Calculated properties

According to a mean-field microkinetic model on r2SCAN+rVV10//rev-vdW-DF2 (worse than guessing on published processes), thermal ALD of CoSi2 on Co/Si-terminated CoSi2(110) from CoCl2, then Si2H6 (doses: 10 Pa for 2 s then 100 Pa for 10 s, with 5 s purges) (remark: this model missed its lab check; growth may be false or begin too cold, as the functionals may put it too far downhill; growth from the precursor alone may be false; some by-products' volatility is assumed; unlimited, CVD-like growth from an endless supply of gas; the amount may depend on the film's assumed reach) has a net Co growth per cycle (300 °C) of 50 atoms/nm², a net Si growth per cycle (300 °C) of 100 atoms/nm², a net Co growth per cycle (400 °C) of 49 atoms/nm² and a net Si growth per cycle (400 °C) of 98 atoms/nm².